Calculated properties

chalcopyrite BeSiN2 (I-42d), carriers: electrons, per-atom: 0.1 / r2SCAN / superconducting temperature with 0.1 electrons per atom in r2SCAN 19.2 K / superconducting temperature by anisotropic theory with 0.1 electrons per atom in r2SCAN 19.3 K / electron-phonon coupling λ with 0.1 electrons per atom in r2SCAN 0.72 / logarithmic mean energy of the phonons that couple with 0.1 electrons per atom in r2SCAN 46.9 meV